DFT results

Zr₆BeCl₁₂ [No. 148] by r2SCAN meta-GGA => static dielectric constant κ 6.8
Hf4GeSe9 [R-3m] by r2SCAN+rVV10 => m_h* along the heaviest direction 1.46 m_0, energy separation between the highest and second-highest valence bands at the VBM k-point 0.40 eV, smallest separation ΔE_min to the next band for near-edge hole states 0.29 eV, abs(E_v↑ − E_v↓) 0.00 eV
Al₃ScN₄ [No. 156] by HSE06 hybrid DFT => heat of formation -1.52 eV atom⁻¹
Si2(CN2)N2 [Aea2] by r2SCAN+rVV10 => mass density 2.25 g/cm³, E_hull (compound itself excluded from the hull) 101 meV per atom, atomization energy per atom 6.02 eV atom⁻¹